[r²SCAN+rVV10] CaF2(111), reaction Ca* + 2 F* + PMe3(g) → Ca vacancy + CaF2(PMe3)(g) at a top Ca atom (originally bonded to 7 F), 1.52 nm² cell (remark: not checked against measurements): overall energy of reaction per atom etched = 5.67 eV
[r2SCAN meta-GGA] amorphous InZnO_x (In/Zn = 1/1), O atom (bonded to 3 In; 1.71 Å from the defect) at interstitial H (charge +1; as a hydroxyl; nearest metals Zn at 2.5 Å, Zn at 2.5 Å, In at 2.7 Å, In at 3.0 Å and In at 3.0 Å) (remark: such values missed their lab check; a learned potential made the glass): ¹⁷O quadrupole coupling constant (C_Q) = 3.72 MHz, EFG asymmetry parameter η = 0.57
[r2SCAN meta-GGA] zinc-blende GaAs, Ir-on-Ga substitution, total magnetic moment 1 μB for q = +1 and 2 μB for q = 0 (remark: the spin is unsure; such energies were too low in their lab check): vertical luminescence energy for conduction-band electron capture, initial defect charge +1 = 0.41 eV, vertical optical ionization energy, electron to the conduction band, initial charge state 0 = 0.64 eV, vertical emission energy for radiative hole capture at charge state 0 = 0.31 eV, E_opt (vertical), hole photoionization to the valence band from charge +1 = 0.55 eV
[r2SCAN meta-GGA] Ta diffusion in the Ir bulk (remark: this method missed its lab check): E_a (diffusion, incl. any defect formation) = 4.38 eV
[r²SCAN+rVV10] antipolar orthorhombic (Pbca) ZrO2 with Ca on 6.25% of the cation sites and Mo on 6.25% of the cation sites, stress-free, one quasi-random Zr28Ca2Mo2O64 cell: effective coordination number (ECN) of O = 3.3, average bond length l_av of O = 2.128 Å
[r2SCAN meta-GGA] carbon interstitial near the interface of nitrided SiO2 on polar 4H-SiC surfaces, 1.8 Å into the amorphous SiO2 from interface 1, the Si face, (0001), of 4H-SiC against nitrided SiO2, bonded to 1 C + 1 H at charge +2, bonded to 1 C + 2 Si at charge -2 (remark: one site in one model; one charge is only metastable; not converged with the cell's size; the same calculation in HSE06 missed its lab check): Fermi level above the 4H-SiC VBM at which charge states -1 and -2 have equal formation energy = 2.94 eV
[r2SCAN meta-GGA] amorphous Ga2O3 (a-Ga2O3), O atom (bonded to 3 Ga; 3.58 Å from the defect) at an O vacancy (charge +2; the missing O was bonded to 3 Ga; nearest metals Ga at 1.7 Å, Ga at 2.1 Å, Ga at 2.8 Å, Ga at 3.1 Å and Ga at 3.6 Å) (remark: not checked against measurements; a learned potential made the glass; includes a lasting rearrangement of the glass; without the cell's charged background, about 0.2 eV higher per unit of positive charge; with the core hole its sign may differ): O 1s BE shift (initial state only) vs. mean O BE of the defect-free film = 0.43 eV, initial-state chemical shift of the O 1s XPS binding energy from the same atom's defect-free value = 0.39 eV
[r2SCAN meta-GGA] amorphous InZnO_x (In/Zn = 2/1), In atom (bonded to 5 O at 2.09 to 2.31 Å), non-defective cell, melt-quench realization 8 (remark: such values missed their lab check, which had only other elements; a learned potential made the glass): ¹¹⁵In NQCC (C_Q) = 214 MHz, EFG asymmetry parameter η = 0.40
[RPBE//rev-vdW-DF2] decomposition of CH3CH(CH3)OH* to CH3CH(CH3)O* + H* over Rh(111) in the presence of coadsorbed cyclopentadienyl (Cp) at 1.9 nm⁻², simulation cell of 1.57 nm² in the surface plane (remark: any barrier to entering the layer is left out): apparent activation energy relative to the gas-phase reactant = 1.17 eV
[r2SCAN meta-GGA] amorphous GaZnO_x (Ga/Zn = 2/1), O atom (bonded to 2 Ga and 1 Zn; 3.20 Å from the defect) at interstitial H (charge -1; as a hydroxyl; nearest metals Zn at 2.3 Å, Ga at 2.5 Å, Ga at 3.1 Å, Zn at 3.4 Å and Ga at 3.4 Å) (remark: such values missed their lab check; a learned potential made the glass; metals trap two of the electrons): ¹⁷O quadrupole coupling constant (C_Q) = 5.14 MHz, EFG asymmetry parameter η = 0.40
[LAK on r²SCAN geometries] amorphous mixed oxide of indium, gallium and zinc in the atomic proportions 4:1:1, Zn atom (bonded to 4 O; 3.54 Å from the defect) at interstitial H (charge +1; as a hydroxyl; nearest metals Ga at 2.7 Å, In at 2.7 Å, In at 2.8 Å, In at 2.9 Å and In at 3.0 Å) (remark: such values missed their lab check; a learned potential made the glass; includes a lasting rearrangement of the glass): ⁶⁷Zn C_Q = -23.7 MHz
[r²SCAN molecular dynamics] bare m-HfO2(-111) surface, one impact of a neutral 35 eV Ar atom, normally incident, aim offset 0.1 Å from the highest Hf atom, line passing O (at the top) at 1.69 Å and Hf (0.9 Å below the top) at 0.10 Å, slab 0 K, depth origin at the host's highest atom, increasing downward, negative above (remark: the total energy wasn't well conserved; one trajectory, not a mean): ΔE_pot(t = 560.4 fs) = 5.82 eV
[transition-state theory on r²SCAN+rVV10] methyl-terminated OSG (SiCOH) with Me/Si ≈ 0.67 (Si27C18O45H54 cell), one H2O molecule, at one cell's bottleneck, in a ring of 12 Si and 12 O atoms, centred 2.22 Å from the nearest atom of the undisturbed glass, closest contact H to H 1.95 Å (remark: not checked against measurements; the glass is a bond-switching model; may hold only below about 10^5 Pa; a lower path may be missing; uncertain by an order of magnitude or more; a real film may be far more permeable): decimal logarithm of the permeability P (mol m⁻¹ s⁻¹ Pa⁻¹) of that simulation cell in the dilute-gas limit at 25 °C = -16.8
[optB88-vdW//rev-vdW-DF2] dissociation of adsorbed CH3OH into adsorbed CH3O and H on Cl-precovered Mo(110) (5.3 Cl atoms per nm²), simulation cell of 1.12 nm² in the surface plane (remark: the same calculation in rev-vdW-DF2 missed its lab check on clean surfaces' barriers; the layer rearranges into a higher form than its reference, and a lower one may exist; any barrier to entering the layer is left out): apparent activation energy relative to the gas-phase reactant = -0.20 eV
[B3LYP-D4/C-PCM] the aqueous cleavage of the Si-Ge bond of SiH(GeH3)2-GeH3 (a cluster model of SiGe) by acid hydrolysis with H3O⁺, 3 further explicit waters, etchant at 1 mol/L, direct path with no adduct (remark: this method missed its lab check; probably too high, as the hydronium must stay beside the bond; ωB97M-V's barriers for Ge and SiGe are far above those from measured etch rates): rise in G at 25 °C evaluated between the same two points as the ωB97M-V barrier = 184.1 kJ mol⁻¹
[LAK with a full core hole on r²SCAN geometries] amorphous GaZnO_x (Ga/Zn = 1/5), O atom (neighbours Ga at 1.83 Å (which has 4 O), Zn at 2.04 Å (4 O), Zn at 2.08 Å (4 O), Zn at 2.23 Å (5 O); 3.88 Å from the defect) at an O vacancy (charge +2; the missing O was bonded to 4 Zn; nearest metals Zn at 1.6 Å, Zn at 1.9 Å, Zn at 2.2 Å, Zn at 2.5 Å and Zn at 3.1 Å), spectrum broadened by 1 eV, photon energies calibrated using the experimental ZnO peak (remark: not checked against measurements; a learned potential made the glass; includes a lasting rearrangement of the glass): O K-edge absorption cross section at the 1st of 3 peaks = 1.14 Mb, σ_peak (O K-edge, 2nd of 3 peaks) = 0.61 Mb, σ_abs at the 3rd of 3 O K-edge peaks = 0.52 Mb
[HSE06 hybrid DFT] wurtzite ZnO (P6_3mc), Cu-on-Zn substitution next to a S-on-O substitution, charge +1, spin 1, about Cs symmetry, nucleus: O with 1 Cu at 1.88 Å and 3 Zn at 1.98 to 2.02 Å, 1.88 Å from the atom with the most spin, mean of 2 alike: isotropic ¹⁷O HFCC = -14.4 MHz, anisotropic ¹⁷O hyperfine coupling constant b (A∥ = a + 2b) = -9.24 MHz, ¹⁷O quadrupole coupling constant = -1.70 MHz, EFG asymmetry parameter η = 0.23, site spin magnetisation (Voronoi-cell integration) = 0.150 electrons, l = 0 projected spin population in the atom's PAW sphere = 0.004 electrons
[r2SCAN meta-GGA] amorphous GaZnO_x (Ga/Zn = 1/1), O atom (bonded to 1 Ga and 3 Zn; 3.44 Å from the defect) at interstitial H (charge -1; as a hydroxyl; nearest metals Zn at 2.5 Å, Ga at 2.6 Å, Ga at 2.6 Å, Zn at 2.7 Å and Zn at 2.9 Å) (remark: such values missed their lab check; a learned potential made the glass; metals trap two of the electrons): ¹⁷O quadrupole coupling constant (C_Q) = -2.76 MHz, EFG asymmetry parameter η = 0.83
[harmonic transition-state theory on optB88-vdW//rev-vdW-DF2] CHCHCHCHCCHCH* → CHCHCCHCHCHC* + H* on the Ni/Si-terminated NiSi(010) surface (lattice parameters b < a < c) (remark: the same calculation in rev-vdW-DF2 missed its lab check on barriers): lg(k_fwd/s⁻¹) at 200 °C = 2.7, lg(k_fwd/s⁻¹) at 300 °C = 4.5, lg(k_fwd/s⁻¹) at 400 °C = 5.8
[r²SCAN+rVV10] reconstructed hydroxylated tetragonal SrTiO3(001) with SrO termination, μ2-OH bridging two Sr plus lattice OH, after substitution of 6.6 OH/nm² by Br, lateral cell area of 1.21 nm² (remark: a rebuilt layer, which a real surface needn't reach; from a provisional projection): average ICOHP of the intact Sr–O back bonds before surface modification (lifted surface Sr bonded to 4 added Br) = -0.90 eV, ICOHP_avg of retained Sr–O back bonds following the modification step (lifted surface Sr coordinated by 4 introduced Br) = -0.82 eV
[PBE0-D3(BJ)/SMD//B3LYP-D4] cleavage of the Si–O bond by aqueous HF2⁻ in the SiF3-OSiH3 cluster model of SiO2, extra explicit waters: 4, etchant: 1 M, mechanism: associative (remark: this method missed its lab check): Gibbs free energy of association of the separated reactants into the reactant complex at 25 °C = 25.1 kJ mol⁻¹, ΔG_TS1 referenced to the separate reactants (Si–F bond making and H transfer, T = 25 °C) = 31.2 kJ mol⁻¹, Gibbs energy change from the separated reactants to the first intermediate (adduct) at 25 °C = -20.7 kJ mol⁻¹, G_rel of TS2 (Si–F forming, 3 × H transfer, 25 °C, zero at isolated reactants) = 9.4 kJ mol⁻¹, free energy of intermediate 2 (an adduct) with respect to the isolated reactants at 25 °C = -35.2 kJ mol⁻¹, Gibbs energy ΔG of the Si–O bond-breaking transition state TS3 at 25 °C referenced to infinitely separated reactants = -11.9 kJ mol⁻¹
[r2SCAN meta-GGA] P21/c Hf0.5Zr0.5O2 co-doped with 6.25% Al on the cation sublattice and 3.12% Cl on the anion sublattice, zero pressure, one Hf15Zr15Al2O62Cl2 SQS (remark: not checked against measurements): short lattice constant of the pseudocubic cell = 5.149 Å, intermediate pseudocubic lattice constant = 5.163 Å, maximum pseudocubic lattice parameter = 5.380 Å
[RPBE//rev-vdW-DF2] reaction Zr(N(CH3)2)3(Cp)* + H* → Zr(N(CH3)2)2(Cp)* + HN(CH3)2* on Si-terminated ZrSi2(021) (axes c < a < b) (remark: the saddle is only one stage's, and another may be higher; DFT didn't follow the whole path): reaction barrier referenced to the separately adsorbed reactants = 1.59 eV
[HSE06 hybrid DFT] tellurobismuthite (Bi2Te3), Se-on-Te substitution, substitutional site 3a, coordination number 6 with Bi ligands, mean bond length at the site 3.27 Å (remark: this method missed its lab check): stable dopant charge state q (the only one) = 0.00 e